DD-RSH-CAM gives a P_Ga center in zinc-blende AsGa a distance from the P atom to its nearest neighbour, As (charge +2) of 2.38 Å, a displacement of the P atom from the lattice site (charge +2) of 0.01 Å, a distance from the P atom to its nearest neighbour, As (charge 0) of 2.41 Å and a displacement of the P atom from the lattice site (charge 0) of 0.20 Å.
HSE06 gives a P_i center in AsGeSe [Pnna, no. 52] a distance from the P atom to its nearest neighbour, As (charge +1) of 2.33 Å, a distance from the P atom to its nearest neighbour, Se (charge 0) of 2.24 Å and a distance from the P atom to its nearest neighbour, Se (charge -1) of 2.22 Å.